DFT results

compound & space group & method & magnetic moment [Bohr magnetons per atom] \\
\hline
Ag2 Fe2 S3 Se1 & No. 4 & r²SCAN & 0.00 \\
Ir3Pd2Si3 & Pbam & GGA-PBE & 0.00 \\
Mg3 P4 Sn2 Te1 & No. 1 & r²SCAN & 0.00 \\
Al1 Ga1 Yb1 & No. 194 & r²SCAN & 0.00 \\
La1 O4 Rb1 Ti1 & No. 129 & r²SCAN & 0.00 \\
Heusler TiMnCo$_{2}$ & No. 225 & GGA-PBE & 1.24 \\
Mn1 Ni4 Th1 & No. 65 & r²SCAN & 0.77 \\
Mo1 Nb1 O6 Sr2 & No. 123 & r²SCAN & 0.00 \\
Li8SnB & R-3m & r²SCAN & 0.00 \\
Be4 C4 Hf1 W1 & No. 194 & r²SCAN & 0.00 \\
Li2 O7 Sr1 Ta2 & No. 139 & r²SCAN & 0.00 \\
Sb3O4Cl & P2/c & r2SCAN+rVV10 & 0.00 \\
tetragonal Fe3B & I-4 & r²SCAN & 1.82 \\
zinc-blende CuCl & - & HSE & 0.00 \\
F1 S1 Y1 & No. 194 & r2SCAN+D3 & 0.00 \\
Cu2 Ir1 Ru1 Zn4 & No. 123 & r²SCAN & 0.00 \\